Calculations on the reaction AsH2C(CH3)3(g) → AsHC(CH3)3* + H* (dissociative adsorption) at neighbouring atoms of two dimers in one row (bare Ge and bare Ge) on clean Si(001)-2×1 (2.36 nm² cell) with r2SCAN+rVV10 yield a As-Ge distance at the transition state (a bond that the reaction forms) of 2.44 Å, a H-Ge distance at the transition state (a bond that the reaction forms) of 1.81 Å, a As-H distance at the transition state (a bond that the reaction breaks) of 1.86 Å and a lower bound on the transition state's imaginary frequency of 761 cm-1.